DFT results

Mn5Cr4O12 (P-1) was studied in r²SCAN+U, where its electron effective mass at 12° from the b axis equals 4.6 m_0, its effective mass of electrons at an angle of 18° to [111] equals 9.7 m_0 and its effective mass of electrons at an angle of 18° to [10−1] equals 48 m_0. Within r²SCAN, RhNi3V (Cm) (remark: metallic, and in good metals electrons carry most of the heat) is found to have a Pugh's ratio B/G of 2.43, a longitudinal sound velocity of 6.19 km s⁻¹, a transverse wave speed cT of 3.19 km s⁻¹, an average elastic wave velocity vm of 3.57 km s⁻¹, a T_Debye of 470 K and a lower limit of lattice thermal conductivity of 1.4 W/m·K. Co2CaSi2N (I4/mmm) was studied in r²SCAN, where its calcium 3d density of states at the Fermi energy per eV per calcium atom equals 0.21, its cobalt 3d density of states at the Fermi energy per eV per cobalt atom equals 0.92, its silicon 3p density of states at the Fermi energy per eV per silicon atom equals 0.20 and its nitrogen 2p density of states at the Fermi energy per eV per nitrogen atom equals 0.097. La2Cu2Au (C2/m) was studied in r²SCAN, where its mean atomic volume equals 23.8 A^3/atom. Within r²SCAN, NiNb3 (Cmmm) is found to have a shear modulus of 58.6 GPa, an E of 159 GPa, a Poisson's ratio of 0.36, a theoretical density of 8.72 g/cc, a bulk modulus of elasticity of 185 GPa and an AU of 0.20. Zr2Sc3N4 (C2/m) was studied in r²SCAN, where its average Sc Bader charge equals 1.73 e, its average Zr Bader charge equals 1.32 e and its average N Bader charge equals -1.95 e. CoGdH6 (R-3m) was studied in HSE, where its theoretical E_gap equals 2.59 eV. Within r²SCAN, AlGa3Ca (I4mm) is found to have a theoretical density of 4.54 g/cc.